Formula; Space group; System; Theory; Remark; E_f [eV]
Ti6PdAu; Pm-3; V_Pd (q = 0), relative to the pure elements, supercell of 32 atoms; HSE06 hybrid DFT; doubtful: it includes the strain energy of another functional's geometry; 4.25